r2SCAN, of the electrons alone, at long wavelengths gives Si₃O₄N₂H₂ (space group I4̄2m) an index of refraction (n) of 1.467 and a Δn of 0.022.